cadmium selenate (CdSeO4) in Pmn21, electrons
functional: r2SCAN with spin–orbit coupling
maximum power factor per unit relaxation time (PF/τ) at 300 K: 2.5 ×10¹⁰ W/(m K² s)
maximum power factor per unit relaxation time (PF/τ) at 600 K: 6.8 ×10¹⁰ W/(m K² s)
maximum power factor per unit relaxation time (PF/τ) at 900 K: 12 ×10¹⁰ W/(m K² s)

CdSiAsP in I212121, electrons
functional: HSE06 with spin–orbit coupling
maximum power factor per unit relaxation time (PF/τ) at 300 K: 8.6 ×10¹⁰ W/(m K² s)
maximum power factor per unit relaxation time (PF/τ) at 600 K: 31 ×10¹⁰ W/(m K² s)
maximum power factor per unit relaxation time (PF/τ) at 900 K: 61 ×10¹⁰ W/(m K² s)

K3Y(BO3)2 in Pnnm, electrons
functional: r2SCAN with spin–orbit coupling
maximum power factor per unit relaxation time (PF/τ) at 300 K: 3.3 ×10¹⁰ W/(m K² s)
maximum power factor per unit relaxation time (PF/τ) at 600 K: 9.0 ×10¹⁰ W/(m K² s)
maximum power factor per unit relaxation time (PF/τ) at 900 K: 16 ×10¹⁰ W/(m K² s)

lithium bismuth palladium oxide (LiBiPd2O4) in P4/nmm, electrons
functional: r2SCAN with spin–orbit coupling
remark: The undoped crystal's own electrons and holes change the coefficient by 10 μV/K or more up to 10¹⁸ per cm³ at 600 K and up to 10¹⁹ at 900 K, and the second set's often at heavier doping and lower temperature too. Those values hang on the gap, and on giving electrons and holes the same relaxation time. r2SCAN usually makes a gap too narrow. HSE06 gives these bands a gap of 1.66 eV
maximum power factor per unit relaxation time (PF/τ) at 300 K: 5.7 ×10¹⁰ W/(m K² s)
maximum power factor per unit relaxation time (PF/τ) at 600 K: 15 ×10¹⁰ W/(m K² s)
maximum power factor per unit relaxation time (PF/τ) at 900 K: 26 ×10¹⁰ W/(m K² s)

lithium hexafluoroplatinate(IV) (Li2PtF6) in P42/mnm, holes
functional: r2SCAN with spin–orbit coupling
remark: The holes are so heavy that they may hop rather than move in bands, which the calculation assumes
maximum power factor per unit relaxation time (PF/τ) at 300 K: 3.2 ×10¹⁰ W/(m K² s)
maximum power factor per unit relaxation time (PF/τ) at 600 K: 2.0 ×10¹⁰ W/(m K² s)
maximum power factor per unit relaxation time (PF/τ) at 900 K: 1.4 ×10¹⁰ W/(m K² s)

potassium sodium aluminum phosphide (K2NaAlP2) in Ibam, electrons
functional: HSE06 with spin–orbit coupling
maximum S²σ/τ at 300 K for abs(S) ≥ 100 μV/K: 7.4 ×10¹⁰ W/(m K² s)

TeSO4 in Ima2, holes
functional: r2SCAN with spin–orbit coupling
maximum power factor per unit relaxation time (PF/τ) at 300 K: 13 ×10¹⁰ W/(m K² s)
maximum power factor per unit relaxation time (PF/τ) at 600 K: 23 ×10¹⁰ W/(m K² s)
maximum power factor per unit relaxation time (PF/τ) at 900 K: 28 ×10¹⁰ W/(m K² s)

zinc titanium nitride (ZnTiN2) in I-42d, holes
functional: r2SCAN with spin–orbit coupling
maximum power factor per unit relaxation time (PF/τ) at 300 K: 19 ×10¹⁰ W/(m K² s)
maximum power factor per unit relaxation time (PF/τ) at 600 K: 44 ×10¹⁰ W/(m K² s)
maximum power factor per unit relaxation time (PF/τ) at 900 K: 56 ×10¹⁰ W/(m K² s)